Simulation summary

DFT (r2SCAN) predicts that Ta3NbC [C2/m] has a bulk modulus of 218 GPa.